orthorhombic Ta₃W₂N₅ [No. 38] by HISS → average DOS within approximately ±0.4 eV of the Fermi level 0.283 states/eV per atom
hexagonal Sc₆IrAs₂ [No. 189], (101̄0) surface plane, 12.6 Å thick layer by r2SCAN+D3(BJ)-ATM+SOC → electron work function 3.1 eV
tetragonal ordered SrAu₂In₀.₅Ga₁.₅ [No. 115], neutral Vac_{Sr}, pure-element reservoirs, 30-atom supercell by MS1 (remark: doubtful: it includes the strain energy of another functional's geometry) → formation energy E_f 3.5 eV
rhombohedral NbGaF₆ [No. 148], neutral Vac_{F}, 32-site supercell by DFT-PBEsol → total spin moment per cell 1 Bohr magnetons, largest atomic spin magnetic moment 0.282 Bohr magnetons
orthorhombic In₃AsS₂ [No. 71], neutral Vac_{As}, 30-site supercell by DFT-r2SCAN → average nearest-neighbor outward relaxation at the defect site -0.238 Å, greatest distance moved by any host atom 0.604 Å
monoclinic Ca₂CrNbO₆ [No. 14] by PET-OMat-S (machine-learned potential) (remark: not the ground state; without LO-TO splitting) → maximum zone-center phonon frequency (no LO-TO splitting) 763 1/cm
Y8Sn5Bi [I-4], neutral Y vacancy (site 1 of 2), 28-atom cell, from the pure elements by DFT-PBEsol → formation energy E_f 2.3 eV
tetragonal copper monoxide [No. 131], Ge_{O}, 25% Ge substitution by DFT-HSE06 → average DOS within approximately ±0.4 eV of the Fermi level 0.015 states/eV per atom